| crystal | space group | method | result |
|---|---|---|---|
| Li₃Sn₃S₈ | R-3m | r²SCAN+rVV10 | ρ 3.61 g cm⁻³; formation energy ΔE_cp relative to the most competing phases 80 meV atom⁻¹; cohesive energy per atom 3.62 eV/atom; density of states at the Fermi energy 0.26 per eV per atom |
| ScSbTe₂I₂ | C2/m | r²SCAN+D4 | ρ 5.03 g cm⁻³; formation energy ΔE_cp relative to the most competing phases 42 meV atom⁻¹ |
| LiAgTe | F-43m | r²SCAN+rVV10 | ρ 5.70 g cm⁻³; formation energy ΔE_cp relative to the most competing phases 25 meV atom⁻¹; cohesive energy per atom 3.04 eV/atom |
| Sc₁₅Ru₂₀In₄Ga | I4/m | r²SCAN | ρ 8.30 g cm⁻³; formation energy ΔE_cp relative to the most competing phases 17 meV atom⁻¹; cohesive energy per atom 5.45 eV/atom; density of states at the Fermi energy 0.84 per eV per atom |